Formula	Space group	Functional	Largest lasting moment of a d shell in the paramagnet [μB]	Largest instantaneous moment of a d shell [μB]
Br4Cs2F2Mn	I4/mmm	PBEsol+DMFT	3.234	3.421